compound	symmetry	case	functional	remark	m_e* [m_0]
GaHg₂NaS₄	I4̄2m	(001) biaxial strain, ε = +2.25%	HSE06	-	0.16
Cs₃Cl₂Br	P3̄m1	-	PBEsol	-	0.39
GaScO₃	C2/c	-	r2SCAN	-	0.50
Lu3IrO6	R-3	-	PBEsol	doubtful	2.61
Ga2Se2Te	I41md	+1% biaxial strain in the (100) plane	MS-PBEl	-	0.19
Al₃InP₃Sb	Pmm2	+1% strain applied along the [001] axis	rev-vdW-DF2	doubtful	0.19
C₆Cl₂N₄S₂	P2₁/c	external pressure of 2 GPa	r²SCAN+D3(BJ)-ATM	-	1.49
La2YIn3Te6	C2/m	-	MVS	doubtful	0.67
Pd₂Ba₂TeSeO₁₂	C2	-	HSE06	-	1.56
GeSb₄S₇	P3̄m1	-	r²SCAN+rVV10	-	0.23
K2TeCl4I2	I4/mmm	-	r2SCAN	-	0.47
C₂₆H₁₂Se₈	P1̄	-	r²SCAN+D3(BJ)	doubtful	4.38
Ba6SSe3Te2	C2/m	-	PBEsol	doubtful	0.38
Al₂CaS₄	I422	+1.6% strain applied along the [100] axis	LDA	-	0.49
CdSrRb₂Sb₂	P4̄m2	-	PBEsol	-	0.10
C4Se6	P21/c	at 1 GPa	SG4	doubtful	1.23
ScHg₂RbTe₄	I222	-	HLE16	-	1.17
InScS₂	P6₃/mmc	-	HSE06	-	0.40
NpF₃	P6₃/m	-	HSE06	-	1.06
C₂₆H₃₄N₄	P1̄	external pressure of 3 GPa	HSE06+D3	-	1.66
Cd3Al2Se6	R3	-	PBEsol	-	0.15
CSe	Pnma	-	rev-vdW-DF2	-	1.17
Sc2Al2B3N7	Imm2	on the lattice of Ga2Al2B3N7	vdW-DF-C09	-	0.48
BiCsF₄	C2	-	SCAN+rVV10	doubtful	1.40
C₈H₇BrO₂	P1̄	(001) biaxial strain, ε = +1%	r²SCAN+D3(BJ)	doubtful	6.21
ordered AlSe₀.₅S₀.₅	Cm	-	r²SCAN+D3(BJ)	-	0.48
Pb5CdSe3Te3	P3m1	-	HSE06	doubtful	0.18
HgZnS2	R3m	-	r2SCAN	-	0.10
TeSe3O	P1	-	PBEsol	-	0.78
AgAlS2	Pna21	+3% uniaxial strain along [001]	r2SCAN	-	0.24
Y4Hf3Zr3O18	Cm	at 2.5 GPa	MS2	doubtful	0.91
Nb2Se5	Pmmn	-	rVV10	doubtful: the gap is so narrow that the bands may be inverted	0.45